First-principles data

1. Fe3In [P63/mmc], neutral Fe-on-In antisite, 24-atom cell, In-rich: DFT (PBEsol) formation energy 1.08 eV
2. Cr₅MnSi₂ [P4̄m2], neutral Si vacancy defect (Vac_Si), 32-atom supercell, elemental reference states: DFT (PBEsol) formation energy 3.90 eV
3. MnCd₇As₁₆ [C2], dopants on nearby sites: HSE06 hybrid DFT (remark: doubtful) theoretical widest gap near the Fermi level 0.945 eV, theoretical gap between filled and empty levels 0.945 eV
4. Sc₅In₂Al [I4/mmm], (100) surface plane, film thickness 4.5 Å: HSE06 hybrid DFT theoretical band gap 0.00 eV
5. Mo₃Co₃Al₂ [R32], Zn replacing Al (Zn_Al), 1/8 substitution: DFT (PBEsol) substitution energy 0.74 eV
6. Ba₃Nb₂CrO₉ [P3̄m1]: r2SCAN meta-GGA formation energy -3.07 eV/atom
7. SrPdP [P6₃/mmc], As replacing P (As_P), 1/8 substitution: DFT (PBEsol) substitution energy 0.23 eV
8. CaNi4Ga8 [C2/m], Ge substituting for Ga (site 3 of 4), 1 in 16: r2SCAN meta-GGA density of states within about 0.4 eV of the Fermi level 0.340 states/eV per atom
9. TaSn₃Te₄S₂Se₂ [Pm]: mTASK density of states within about 0.4 eV of the Fermi level 0.222 states/eV per atom
10. TiMo₃Si₂C₆ [P3m1], B replacing C (B_C) (site 5 of 6), 1/24 substitution: DFT (PBEsol) (remark: doubtful: the cell isn't fully relaxed) density of states within about 0.4 eV of the Fermi level 0.412 states/eV per atom
11. gold monoiodide (AuI) [Cmme], S replacing I (S_I), 1/16 substitution: DFT-LDA (remark: doubtful: the moment doesn't fit the electron count, so bands are partly filled on this k-mesh) net spin moment of the cell 0.703 μB, largest spin moment on one atom 0.408 μB
12. Hf₄Zn₅GaAl₆ [Cm], dopants on nearby sites: SOGGA (remark: doubtful: the average over energy may be far from the value at the Fermi level itself, and can even change the other way) density of states within about 0.4 eV of the Fermi level 0.277 states/eV per atom
13. Sc₃Ti₃FeSb₂ [P6̄2m]: DFT (PBEsol) formation energy -0.56 eV/atom
14. KMg₃ZnBi₃ [R3m]: r2SCAN meta-GGA theoretical band gap 0.00 eV
15. Pd₂In [C2/m], (110) surface plane, film thickness 11.1 Å: HSE06 hybrid DFT work function 4.27 eV
16. Ta₂V₄FeIr [Pm]: DFT (PBEsol) volume 14.0 Å³/atom
17. In₃Ga₃As₂Sb₄ [Pmm2], Cd replacing Ga (Cd_Ga) (site 1 of 3), 1/6 substitution: HSE06 hybrid DFT (remark: doubtful: it includes the strain energy of another functional's geometry) substitution energy 0.82 eV
18. 1T-platinum diselenide, Ir replacing Pt (Ir_Pt), 1/18 substitution: r²SCAN+rVV10 lattice constant a 3.738 Å, lattice constant c 5.151 Å, mean distance from the doped site to its 6 nearest neighbours 2.490 Å, change in volume per atom -1.586 %
19. CoNi₂Cu₂Al₅ [P4mm], (110) surface plane, film thickness 6.1 Å: HSE06 hybrid DFT spin polarisation near the Fermi level 16.36 %, largest spin moment on one atom 1.661 μB
20. MgSnO3 [Cmcm]: HSE06 hybrid DFT formation energy -2.02 eV/atom
21. OsBiSe [P21/c]: OFR2 theoretical smallest direct gap 0.830 eV
22. La₄Ag₂O [I4/mmm], neutral La on the Ag site (La_Ag), 35-atom simulation cell: r2SCAN meta-GGA mean outward shift of the defect site's first shell of neighbours 0.069 Å, largest shift of a host atom 0.378 Å
23. Ta₄Rh₅, film with its surfaces parallel to the (100) planes, slab thickness ca. 8 Å, Miller indices {110} in the underlying cubic lattice, Ru substitution at the outermost Rh positions: HSE06 hybrid DFT density of states within about 0.2 eV of the Fermi level 0.563 states/eV per atom
24. nickel selenate (NiSeO₄) [Cmcm], Nb replacing Se (Nb_Se), 1/6 substitution: DFT (PBEsol) net spin moment of the cell 11.07 μB, largest spin moment on one atom 1.521 μB